Calculated properties

r2SCAN gives monoclinic CuP$_2$ (copper diphosphide) (P2$_1$/c) a wavenumber of the most intense infrared band of 444 cm^-1, an absolute infrared intensity of the most intense band of 28.1 km/mol, a combined IR intensity of all vibrational modes of 87.5 km/mol and a maximum polar-mode LO frequency ω$_{LO}$ of 469 cm^-1.

r2SCAN+rVV10 and r2SCAN predicts that monoclinic Cu$_2$Ba$_2$Te$_2$S (C2/m) has a wavenumber of the most intense infrared band of 217 cm^-1, an absolute infrared intensity of the most intense band of 278 km/mol, a combined IR intensity of all vibrational modes of 1364 km/mol and a maximum polar-mode LO frequency ω$_{LO}$ of 278 cm^-1.

r2SCAN predicts that orthorhombic Pb(OH)I (lead hydroxyiodide) (Pnma) has a wavenumber of the most intense infrared band of 614 cm^-1, an absolute infrared intensity of the most intense band of 390 km/mol, a combined IR intensity of all vibrational modes of 1694 km/mol and a maximum polar-mode LO frequency ω$_{LO}$ of 3724 cm^-1.

r2SCAN+rVV10 and r2SCAN gives tetragonal SrSe$_3$ (P-42$_1$m) a wavenumber of the most intense infrared band of 87 cm^-1, an absolute infrared intensity of the most intense band of 159 km/mol, a combined IR intensity of all vibrational modes of 567 km/mol and a maximum polar-mode LO frequency ω$_{LO}$ of 252 cm^-1.

r2SCAN+rVV10 and r2SCAN gives orthorhombic CdHgS$_2$ (Pmn2$_1$) a wavenumber of the most intense infrared band of 209 cm^-1, an absolute infrared intensity of the most intense band of 412 km/mol, a combined IR intensity of all vibrational modes of 1320 km/mol and a maximum polar-mode LO frequency ω$_{LO}$ of 297 cm^-1.

r2SCAN gives ErAl3(BO3)4 (R32) a wavenumber of the most intense infrared band of 1268 cm^-1, an absolute infrared intensity of the most intense band of 5380 km/mol, a combined IR intensity of all vibrational modes of 17719 km/mol and a maximum polar-mode LO frequency ω$_{LO}$ of 1467 cm^-1.

r2SCAN+rVV10 and r2SCAN gives orthorhombic C$_5$H$_9$N$_2$O$_8$Tb (C222$_1$) a wavenumber of the most intense infrared band of 1624 cm^-1, an absolute infrared intensity of the most intense band of 1638 km/mol, a combined IR intensity of all vibrational modes of 14532 km/mol and a maximum polar-mode LO frequency ω$_{LO}$ of 3483 cm^-1.

r2SCAN gives Hf2ZrPt4Sb4 (I-42m) a wavenumber of the most intense infrared band of 165 cm^-1, an absolute infrared intensity of the most intense band of 557 km/mol, a combined IR intensity of all vibrational modes of 1149 km/mol and a maximum polar-mode LO frequency ω$_{LO}$ of 224 cm^-1.

r2SCAN+U and HSE06 gives orthorhombic CsFeHPO$_4$F$_2$ (C222$_1$) a wavenumber of the most intense infrared band of 3085 cm^-1, an absolute infrared intensity of the most intense band of 2037 km/mol, a combined IR intensity of all vibrational modes of 8706 km/mol and a maximum polar-mode LO frequency ω$_{LO}$ of 3133 cm^-1.

r2SCAN predicts that LuBi2O4Br (P4/mmm) has a wavenumber of the most intense infrared band of 264 cm^-1, an absolute infrared intensity of the most intense band of 4231 km/mol, a combined IR intensity of all vibrational modes of 6789 km/mol and a maximum polar-mode LO frequency ω$_{LO}$ of 548 cm^-1.

r2SCAN+U and HSE06 gives tetragonal FeK$_2$F$_4$ (I4/mmm) a wavenumber of the most intense infrared band of 425 cm^-1, an absolute infrared intensity of the most intense band of 364 km/mol, a combined IR intensity of all vibrational modes of 1292 km/mol and a maximum polar-mode LO frequency ω$_{LO}$ of 484 cm^-1.

r2SCAN gives orthorhombic AuK$_3$Ge$_4$ (Pmmn) a wavenumber of the most intense infrared band of 109 cm^-1, an absolute infrared intensity of the most intense band of 124 km/mol, a combined IR intensity of all vibrational modes of 469 km/mol and a maximum polar-mode LO frequency ω$_{LO}$ of 264 cm^-1.